When Si2W [I4/mmm, #139] (C11b-type structure, fully relaxed shear deformation in the (001)[110] system) is calculated with RPBE (remark: the same calculation in r2SCAN missed its lab check), the theoretical shear strength at the first true-stress peak is 34.1 GPa.
We ran r2SCAN+rVV10 on the etch step *NH2 + *NH → *N + NH3(g) (NH3 forming from NH2 and a neighbouring NH; once the site has reacted with 3 HCl) on bare (10-10) surface of GaN (supercell cross-section 0.99 nm²) (remark: not checked against measurements; a better way to the gas may need less) and found that its energy required to desorb the volatile reaction product is 1.55 eV.
We ran rev-vdW-DF2 with spin-orbit coupling on an 8-layer stack of H-MoTe2 in AbA BcB CaC AbA BcB CaC AbA BcB stacking (stacking listed bottom to top, anions in uppercase) (remark: not checked against measurements) and found that its mean on-site electrostatic potential of layer 8 with respect to that of layer 7 (layers labeled from the bottom) is -65.2 mV.
We ran r2SCAN on an O atom (bonded to 1 In and 2 Zn; 2.90 Å from the defect) at an O vacancy holding one H (charge +1; as H on metal; the missing O was bonded to 1 In, 1 Ga and 1 Zn; nearest metals Ga at 1.8 Å, Zn at 2.0 Å, In at 2.5 Å, Zn at 3.3 Å and In at 3.8 Å) in amorphous In-Ga-Zn oxide (In:Ga:Zn = 5:1:6) (remark: not checked against measurements; a learned potential made the glass; without the cell's charged background, about 0.2 eV higher per unit of positive charge; with the core hole its sign may differ) and found that its initial-state contribution to the O 1s binding energy shift from the average over O atoms in the defect-free film is 0.05 eV and its change in the atom's initial-state O 1s binding energy on introducing the defect is -0.01 eV.